{"formula": "Ca2NiRh3Si4", "sg": "P-4m2", "xc": "r2SCAN", "net spin moment [μB per atom]": 0.00}
{"formula": "FePd2Pt9", "sg": "P4/mmm", "xc": "r2SCAN", "net spin moment [μB per atom]": 0.00}
{"formula": "Br6PaSn", "sg": "C2/m", "xc": "r2SCAN+rVV10", "net spin moment [μB per atom]": 0.00}
{"formula": "Br6Na2PbV", "sg": "R3", "xc": "r2SCAN+U+rVV10", "net spin moment [μB per atom]": 0.30}
{"formula": "Pb2FePuO8", "sg": "Cmmm", "xc": "r2SCAN", "net spin moment [μB per atom]": 0.00}
{"formula": "FeLaSrY2", "sg": "P4/mmm", "xc": "r2SCAN", "net spin moment [μB per atom]": 0.00}
{"formula": "FeAuO4", "sg": "I41md", "xc": "r2SCAN+U", "net spin moment [μB per atom]": 0.00}
{"formula": "K2O9PaSi3", "sg": "P63/m", "xc": "r2SCAN", "net spin moment [μB per atom]": 0.00}
{"formula": "AgF8Rb3", "sg": "P63mc", "xc": "r2SCAN", "net spin moment [μB per atom]": 0.00}
{"formula": "EuO6OsSr2", "sg": "P21/c", "xc": "r2SCAN", "net spin moment [μB per atom]": 0.00}
{"formula": "CoCrLiO4", "sg": "C2/c", "xc": "r2SCAN+U", "net spin moment [μB per atom]": 0.00}
{"formula": "CeNa2Se4Y", "sg": "P2/m", "xc": "r2SCAN+rVV10", "net spin moment [μB per atom]": 0.12}
{"formula": "CGa2Mn4N", "sg": "P-3m1", "xc": "r2SCAN", "net spin moment [μB per atom]": 0.00}
{"formula": "Zr3NbFe8", "sg": "R3m", "xc": "r2SCAN", "net spin moment [μB per atom]": 1.22}
{"formula": "Br6Fe2KNa", "sg": "C2/c", "xc": "r2SCAN+U+rVV10", "net spin moment [μB per atom]": 0.00}
{"formula": "C4H6FeO6", "sg": "P212121", "xc": "r2SCAN+U+rVV10", "net spin moment [μB per atom]": 0.00}